{"formula": "bare Mo(110)", "case": "N atom (in C2H6N; bonded to 2 C, and to 2 Mo of the surface; one of 2 alike) of the adsorbed product of the step Ti(NMe2)3* → Ti(NMe2)2* + NMe2* (earlier: Ti(NMe2)4 dissociates at its bond to NMe2), coverage 0.89 per nm²", "xc": "RPBE ΔSCF on r2SCAN+rVV10 geometries", "remark": "its lab check passed, but had no case like this; the product may have lower forms", "core-level N 1s binding energy (from the Fermi level, calibrated to one measured line) [eV]": 398.48}
{"formula": "amorphous In-Ga-Zn oxide (In:Ga:Zn = 2:3:1)", "case": "Ga atom (neighbours O at 1.82, 1.89 and 1.91 Å; H at 1.57 Å; nearest metal In at 2.96 Å; 1.57 Å from the defect) at an O vacancy holding one H (charge -1; as H on metal; the missing O was bonded to 2 In, 1 Ga and 1 Zn; nearest metals In at 2.1 Å, Zn at 2.1 Å, Ga at 2.3 Å, In at 2.9 Å and Ga at 3.4 Å)", "xc": "LAK on r2SCAN geometries", "remark": "such values missed their lab check; a learned potential made the glass; it may ionize in a larger cell; metals trap two of the electrons, and in HSE06 such forms are almost never as stable as charge +1", "quadrupole coupling C_Q of ⁷¹Ga [MHz]": 23.3, "field-gradient asymmetry η": 0.62}
{"formula": "monoclinic ZrO2", "sg": "P21/c", "case": "C on O's site next to Ga on Zr's site, charge 0, spin 1/2, on the O site with 3 Zr at a mean 2.09 Å, about C1 symmetry, nucleus: Ga with 3 O at 1.86 to 1.99 Å and 1 C at 1.92 Å, part of the defect, 1.92 Å from the atom with the most spin", "xc": "r2SCAN on HSE06 geometries", "remark": "this charge is never the stable one", "quadrupole coupling eQVzz/h of ⁶⁹Ga [MHz]": -54.6, "net spin on the atom (in its Voronoi cell) [electrons]": 0.003}
{"formula": "all-amorphous ZrO₂-on-Al₂O₃ stack", "case": "O atom (bonded to 3 Al at 1.78 to 1.84 Å; 3.4 Å from the defect's centre; 4.6 Å into the amorphous Al2O3 from the other interface) at an O vacancy (charge +2; 5.2 Å into the amorphous Al2O3 from the interface) in a stack", "xc": "hybrid DFT (HSE06)", "remark": "one small model of the interface; includes a wider rearrangement of the stack", "intrinsic-atomic-orbital (IAO) charge of O (ground state) [e]": -0.89}
{"formula": "hafnon (hafnium(IV) silicate)", "case": "Sb_{Hf} defect, overall spin moment 1 μB when the defect charge is -2, 0 μB when it is -3", "xc": "DD-r2SCAN", "remark": "one charge is never the lowest (negative U); a lower electronic state was found; one vibration describes it poorly; such barriers missed their lab check, and real ones can be far lower", "classical capture barrier from the configuration-coordinate curves (electron capture at charge -2) [eV]": 0.24, "Marcus capture barrier (electron capture at charge -2) [eV]": 0.16}
{"formula": "tetragonal rutile tin(IV) oxide", "case": "N_{O}–Ga_{Sn}, charge -1, spin 1/2, about C2v symmetry, nucleus: O with 3 Sn at 2.06 to 2.08 Å, 2.97 Å from the atom with the most spin, mean of 4 alike", "xc": "DD-PBE0 on HSE06 geometries", "isotropic ¹⁷O hyperfine coupling a [MHz]": -2.41, "axial ¹⁷O hyperfine coupling b (A∥ = a + 2b) [MHz]": -2.07, "quadrupole coupling eQVzz/h of ¹⁷O [MHz]": 6.51, "net spin on the atom (in its Voronoi cell) [electrons]": 0.011}
{"formula": "amorphous In-Zn-O with In:Zn = 2:1", "case": "Zn atom (bonded to 5 O; to 4 O without the defect; 3.49 Å from the defect) at an O vacancy (charge 0; the missing O was bonded to 3 In; nearest metals In at 1.3 Å, In at 1.7 Å, In at 3.4 Å, Zn at 3.5 Å and In at 3.5 Å)", "xc": "DFT (r2SCAN)", "remark": "such values missed their lab check; a learned potential made the glass; the structure isn't a minimum in HSE06; it may ionize in a larger cell; includes a lasting rearrangement of the glass", "quadrupole coupling C_Q of ⁶⁷Zn [MHz]": -20.5, "field-gradient asymmetry η": 0.56}
{"formula": "IrAl", "sg": "Pm-3m", "case": "randomly placed W atoms on Ir sites, 6.1 per 100 lattice sites, or 12% of the Ir sites", "xc": "DFT (PBEsol)", "density of states at the Fermi level [states/(eV atom)]": 0.25}
{"formula": "amorphous Ga-Zn-O with Ga:Zn = 1:5", "case": "Zn atom (bonded to 5 O; 3.40 Å from the defect) at interstitial H (charge -1; as a hydroxyl; nearest metals Zn at 2.5 Å, Zn at 2.6 Å, Zn at 2.7 Å, Zn at 2.8 Å and Zn at 2.9 Å)", "xc": "LAK on r2SCAN geometries", "remark": "such values missed their lab check; a learned potential made the glass; metals trap two of the electrons, and in HSE06 such forms are almost never as stable as charge +1; includes a lasting rearrangement of the glass; the sign means little, as η is near 1", "quadrupole coupling C_Q of ⁶⁷Zn [MHz]": -19.8}
{"formula": "the reaction Hf(CH3)2Cp2* → Hf(CH2)(CH3)Cp2* + H* on Hf/N-terminated HfN(100)", "xc": "RPBE//rev-vdW-DF2", "remark": "an adsorbed state has a lower form, perhaps behind a barrier; the barrier may be too low, as DFT didn't follow the whole path; the reactant is unbound in this method, so this means little", "activation barrier from the adsorbed reactant [eV]": 1.36}
{"formula": "ClF₃ on the clean wurtzite ZnO(101̄0) surface", "case": "coverage 0.75 per nm², reacted: split into F2Cl (on O and Zn) and F (on Zn), 1 Cl-F bond opened", "xc": "ωB97M-V//r2SCAN+rVV10", "remark": "not checked against measurements; other products may be lower", "reactive adsorption energy from the gas (negative if exothermic) [eV]": -3.08}
{"formula": "(101) surface of α-cristobalite SiO₂ with 4.9 Q³ silanols/nm²", "case": "band of the O-H stretch of weakly hydrogen-bonded OH bonded to Si (the higher in wavenumber of 2 such; 2 modes per cell) at the reacting site before the step O-H* + SiMe3(NC4H8) → O-SiMe2(NC4H8)* + CH4, 1.6 nm² surface cell", "xc": "DFT (PBEsol)", "remark": "not checked against measurements; rough, from few k-points", "infrared intensity (per cell, summed over both in-plane directions) [km/mol]": 790}
{"formula": "the reaction Rh(CH2CHCH2)(CO)2* + O* → Rh(CO)2* + CH2CHCH2O* on Rh(111) precovered with 7.9 O per nm²", "case": "1.01 nm² cell", "xc": "harmonic transition-state theory on RPBE//rev-vdW-DF2", "remark": "the layer rearranges into a higher form than its reference, and a lower one may exist; the barrier may be too high, as the path starts above the reactants' lowest state; the search may have missed a lower arrangement of the layer; the barrier may be too low, as DFT didn't follow the whole path; DFT didn't follow the whole path; may be too fast, as any rise to the separated fragments isn't counted", "log10 of the forward rate constant in s⁻¹ (200 °C, per site at unit coverages)": -6.6, "log10 of the forward rate constant in s⁻¹ (300 °C, per site at unit coverages)": -2.9, "log10 of the forward rate constant in s⁻¹ (400 °C, per site at unit coverages)": -0.3}
{"formula": "amorphous Ga-Zn-O with Ga:Zn = 5:1", "case": "O atom (bonded to 2 Ga; 2.61 Å from the defect) at interstitial H (charge -1; as H on metal; nearest metals Ga at 1.6 Å, Ga at 1.7 Å, Ga at 2.8 Å, Ga at 3.0 Å and Ga at 3.1 Å)", "xc": "DFT (r2SCAN)", "remark": "not checked against measurements; a learned potential made the glass; usually not the lowest form at this charge; without the cell's charged background, about 0.2 eV higher per unit of positive charge; with the core hole its sign may differ", "initial-state O 1s binding-energy shift (relative to its element's mean in the defect-free film) [eV]": -0.09, "initial-state O 1s binding-energy shift (relative to the same atom without the defect) [eV]": -0.09}
{"formula": "amorphous In-Ga-Zn-O (In:Ga:Zn = 1:1:4)", "case": "Zn atom (bonded to 4 O at 1.94 to 2.12 Å), quenched structure 5, no defects", "xc": "LAK on r2SCAN geometries", "remark": "such values missed their lab check; a learned potential made the glass; the sign means little, as η is near 1", "quadrupole coupling C_Q of ⁶⁷Zn [MHz]": -12.4}
{"formula": "monoclinic (P21/c) ZrO2 with Ba on 3.12% of the cation sites and Ta on 6.25% of the cation sites", "case": "stress-free, one quasi-random Zr29Ta2BaO64 cell", "xc": "HSE06 on r2SCAN+rVV10 geometries", "remark": "not checked against measurements", "energy relative to the polar Pca21 phase [meV per formula unit]": -51.9}
{"formula": "amorphous In-Ga oxide (In:Ga = 1:5)", "case": "O atom (bonded to 2 In and 1 Ga at 1.82 to 2.19 Å), defect-free, quenched sample 5", "xc": "LAK on r2SCAN geometries", "remark": "such values missed their lab check; a learned potential made the glass", "quadrupole coupling C_Q of ¹⁷O [MHz]": 4.48}
{"formula": "amorphous In-Zn-O with In:Zn = 1:1", "case": "H atom (neighbours Zn at 1.59 Å (which has 3 O), Zn at 1.78 Å (3 O); nearest O at 2.58 and 2.63 Å) at an O vacancy with one H 2.2 Å away (charge -1; as H on metal; the missing O was bonded to 2 In and 1 Zn; the metals nearest to the vacant site are In at 1.6 Å, In at 1.8 Å, Zn at 2.3 Å, In at 3.2 Å and In at 3.3 Å)", "xc": "HSE06 on r2SCAN geometries", "remark": "such values missed their lab check, which had only other elements; a learned potential made the glass; the structure isn't a minimum in HSE06; it may ionize in a larger cell; metals trap two of the electrons, and in HSE06 such forms are almost never as stable as charge +1", "quadrupole coupling C_Q of ²H [MHz]": 0.055, "field-gradient asymmetry η": 0.61}
{"formula": "gaseous SiH3(tBu)", "case": "name: (tert-butyl)silane", "xc": "binary-encounter-Bethe (BEB) theory on G0W0 levels//ωB97X-D3(BJ)", "remark": "not checked against measurements", "total electron-impact ionization cross section at 12 eV [Å²]": 0.236, "total electron-impact ionization cross section at 15 eV [Å²]": 1.94, "total electron-impact ionization cross section at 20 eV [Å²]": 5.88, "total electron-impact ionization cross section at 30 eV [Å²]": 11.4, "total electron-impact ionization cross section at 50 eV [Å²]": 15.6, "total electron-impact ionization cross section at 70 eV [Å²]": 16.3}
{"formula": "4H-carborundum", "case": "Sc_{Si}–Mg_{Si}, 4H polytype, charge 0, spin 3/2, on the hexagonal site of Si and the quasi-cubic site of Si, about Cs symmetry, nucleus: Si with 4 C at 1.82 to 1.88 Å, 3.95 Å from the atom with the most spin, mean of 2 alike", "xc": "PBEsol on HSE06 geometries", "remark": "the ground state is unsure; the isotropic part lacks core polarization", "isotropic ²⁹Si hyperfine coupling a [MHz]": 5.50, "axial ²⁹Si hyperfine coupling b (A∥ = a + 2b) [MHz]": -0.49}
{"formula": "amorphous In-Ga-Zn-O (In:Ga:Zn = 10:1:1)", "case": "O atom (bonded to 3 In and 1 Zn; 2.66 Å from the defect) at interstitial H (charge -1; as a hydroxyl; nearest metals In at 2.4 Å, In at 2.7 Å, In at 2.8 Å, Ga at 2.9 Å and In at 3.4 Å)", "xc": "DFT (r2SCAN)", "remark": "not checked against measurements; a learned potential made the glass; the structure isn't a minimum in HSE06; it may ionize in a larger cell; metals trap two of the electrons, and in HSE06 such forms are almost never as stable as charge +1; includes a lasting rearrangement of the glass; without the cell's charged background, about 0.2 eV higher per unit of positive charge; with the core hole its sign may differ", "initial-state O 1s binding-energy shift (relative to its element's mean in the defect-free film) [eV]": -0.44, "initial-state O 1s binding-energy shift (relative to the same atom without the defect) [eV]": -0.42}
{"formula": "Ga₂O₃ (amorphous)", "case": "O atom (bonded to 3 Ga at 1.81 to 1.99 Å), quenched structure 8, no defects", "xc": "r2SCAN with semicore states", "remark": "such values missed their lab check; a learned potential made the glass", "quadrupole coupling C_Q of ¹⁷O [MHz]": 3.57}
{"formula": "amorphous In-Zn-O with In:Zn = 1:3", "case": "O atom (bonded to 3 In and 1 Zn; 3.76 Å from the defect) at an O vacancy holding one H (charge -1; as H on metal; the missing O was bonded to 1 In and 3 Zn; nearest metals Zn at 1.3 Å, In at 2.0 Å, Zn at 2.1 Å, Zn at 2.3 Å and Zn at 3.1 Å)", "xc": "LAK on r2SCAN geometries", "remark": "such values missed their lab check; a learned potential made the glass; it may ionize in a larger cell; metals trap two of the electrons, and in HSE06 such forms are almost never as stable as charge +1", "quadrupole coupling C_Q of ¹⁷O [MHz]": 1.65}
{"formula": "CH₄ on GaN(0001) with 0.75 Cl per top Ga atom", "case": "0.95 intact molecules per nm²", "xc": "r2SCAN+rVV10", "remark": "the slab has an unscreened polarization field", "net Bader charge on the adsorbate [e]": 0.00, "vacuum level shift on adsorption [eV]": -0.02}
{"formula": "uncovered (1̄11) face of HfO₂ in the monoclinic phase", "case": "one impact of a neutral 25 eV C atom, at normal incidence, lateral offsets 0.80 Å from O (1.2 Å down from the top) and 1.59 Å from Hf (1.2 Å down from the top), surface at 0 K, at F_max on the projectile", "xc": "r2SCAN molecular dynamics", "remark": "the total energy wasn't well conserved; one trajectory, not a mean", "kinetic energy of the projectile [eV]": 13.36}
{"formula": "β-trisilicon tetranitride", "case": "Si_{N}–B_{Si}, charge +1, spin 1/2, on the N site with 3 Si at a mean 1.73 Å, about C1 symmetry, nucleus: Si with 4 N at 1.72 to 1.75 Å, 4.04 Å from the atom with the most spin", "xc": "r2SCAN on HSE06 geometries", "remark": "the isotropic part lacks core polarization", "isotropic ²⁹Si hyperfine coupling a [MHz]": -21.1, "axial ²⁹Si hyperfine coupling b (A∥ = a + 2b) [MHz]": -2.12}
{"formula": "clean Si(111)-2×2 with adatoms", "case": "reaction Sb(CH3)3(g) → Sb(CH3)2* + CH3* (dissociative adsorption; Sb(CH3)2 goes to the Si rest atom and CH3 to the Si adatom) at an adatom and the nearest rest atom (bare Si and bare Si), 1.54 nm² cell", "xc": "r2SCAN+rVV10", "Sb-Si distance at the transition state (a bond that the reaction forms) [Å]": 2.76, "C-Si distance at the transition state (a bond that the reaction forms) [Å]": 2.63, "Sb-C distance at the transition state (a bond that the reaction breaks) [Å]": 2.42, "lower bound on the transition state's imaginary frequency [cm-1]": 256}
{"formula": "Mo substituting for W at the (103)[010] symmetric tilt grain boundary in C11b WSi2", "case": "one solute atom per 1.00 nm²", "xc": "RPBE", "remark": "not checked against measurements", "segregation energy from a substitutional site in bulk WSi2 (negative if bound) (most stable site) [eV]": -0.03}
{"formula": "rutile (titanium(IV) oxide)", "case": "Ru_{Ti} defect, charge 0, spin 1, about D2h symmetry, nucleus: O with 1 Ru at 1.95 Å and 2 Ti at 1.99 Å, 1.95 Å from the atom with the most spin, mean of 2 alike", "xc": "r2SCAN on HSE06 geometries", "remark": "in a test radical the isotropic part was over 25% off the all-electron value", "isotropic ¹⁷O hyperfine coupling a [MHz]": -5.64, "axial ¹⁷O hyperfine coupling b (A∥ = a + 2b) [MHz]": 4.24}
{"formula": "clean Cu(111)", "case": "O atom (in C4CoO4; bonded to C; O-C 1.14 Å; one of 2 alike) of reacted Co2(CO)8 (split into 2 × C4CoO4 (on Cu)), adsorbate coverage of 1.14 per nm²", "xc": "r2SCAN ΔSCF on r2SCAN+rVV10 geometries", "remark": "its lab check passed, but had no case like this; other products may be lower; a charge-transfer final state, so the main line may lie higher", "core-level O 1s binding energy (from the Fermi level, calibrated to one measured line) [eV]": 533.18}
{"formula": "C₂H₂* → 2 CH* on Al-terminated Ni₂Al₃(101̄1)", "xc": "RPBE//rev-vdW-DF2", "activation barrier from the adsorbed reactant [eV]": 1.95, "energy of the transition state relative to the gas-phase reactant [eV]": -0.33}
{"formula": "Co(acac)2 adsorbed on Co/Si-terminated CoSi(100) precovered with 2.6 N(CH3)2 per nm²", "case": "1.56 nm² cell, acac: acetylacetonate", "xc": "rev-vdW-DF2", "longest C-O bond length within the adsorbate [Å]": 1.43}